Computed values

We ran LDA on NaLiO [F-43m, #216] (remark: doubtful: the cell and its end members may not have kept one structure) and found that its mixing energy relative to Li2O and Na2O in the Fm-3m structure is 127.8 meV atom⁻¹.